Calculated properties

gaseous NbEtF4, name: ethyltetrafluoroniobium by G0W0@ωB97X-D3(BJ)//ωB97X-D3(BJ) (remark: not checked against measurements) => electron binding energy of occupied level 13, numbered downward from the highest with degenerate levels taken together 21.0 eV, electron binding energy of occupied level 14, numbered downward from the highest with degenerate levels taken together 24.8 eV, electron binding energy of occupied level 15, numbered downward from the highest with degenerate levels taken together 35.6 eV, electron binding energy of occupied level 16, numbered downward from the highest with degenerate levels taken together 36.4 eV